Computed values

r²SCAN ΔSCF on r²SCAN+rVV10 geometries predicts that an S atom (bonded to H and C, and to Zr of the surface; donating an H bond to O) of intact adsorbed BuSH on hydroxylated monoclinic ZrO2(-111), with 4.5 bridging OH per nm² (coverage 0.75 per nm²) (remark: its lab check passed, but had no case like this; at best metastable, as a reacted form is lower; a bond of the surface opens) has an EB(S 2p3/2) (adsorbate-free surface E_vac = 0, calibrated to one experimental line) of 167.56 eV.

r²SCAN ΔSCF on r²SCAN+rVV10 geometries predicts that an S atom (bonded to 2 O, and to 2 Ru of the surface) of intact adsorbed SO2 on (0001) surface of ruthenium with every fcc hollow occupied by one hydrogen atom (coverage 0.99 per nm²) (remark: a bond of the surface opens) has an EB(S 2p3/2) (EF = 0, calibrated to one experimental line) of 164.93 eV.